Simulation summary

monoclinic Bi2InS4I (C2/m, No. 12) | r2SCAN50 | calculated band gap 4.27 eV
orthorhombic HfZr6In (Cmmm, No. 65), Cmmm ordered phase | r2SCAN+SOC | density of states within about 0.4 eV of the Fermi level 1.139 states/eV per atom
monoclinic Ga6PAs5 (C2, No. 5) | SevenNet-0 (machine-learned potential) | lowest optical phonon at the zone centre (negative if imaginary) 81.64 cm⁻¹
β-dichromium nitride (P-31m, No. 162), uniaxial strain ∥ [0001]: -2.4% | PBEsol | density of states within about 0.2 eV of the Fermi level 0.980 states/eV per atom | energy relative to the unstrained cell 4.399 meV/atom | uniaxial stress, positive in tension -6.478 GPa
monoclinic Ti8C2N3 (C2/m, No. 12), at 3 GPa | PBEsol | volume 11.4 Å³ per atom
monoclinic Y4Te3S4 (C2/m, No. 12) | PBEsol | calculated band gap 1.31 eV
Co3Ga2In2 (R-3m), -0.75% biaxial strain in the (10-10) plane | PBEsol | density of states within about 0.2 eV of the Fermi level 0.838 states/eV per atom | energy relative to the unstrained cell 1.203 meV/atom | mean in-plane stress, positive in tension -1.695 GPa
rhombohedral Al2SiSe (R-3m, No. 166) | HSE06 | volume 18.3 Å³ per atom